| compound | symmetry | case | theory | remark | result |
|---|---|---|---|---|---|
| 4H-SiC | #186 | Ti–O complex (Ti_Si–O_i), 4H, Si(k) site, q = -1, S = 1/2, approx. Cs symmetry | DD-PBE0 on HSE06 geometries | this charge is never the stable one; sensitive to the k-mesh | combined contribution of all carbon atoms to the net spin magnetisation 0.19 electrons; combined contribution of all oxygen atoms to the net spin magnetisation 0.01 electrons; combined contribution of all silicon atoms to the net spin magnetisation 0.38 electrons; combined contribution of all titanium atoms to the net spin magnetisation 0.42 electrons |
| C | Fd-3m | Ni on C's site, charge +1, spin 1/2, about C2v symmetry | HSE06 hybrid DFT | - | combined contribution of all carbon atoms to the net spin magnetisation 0.71 electrons; combined contribution of all nickel atoms to the net spin magnetisation 0.29 electrons |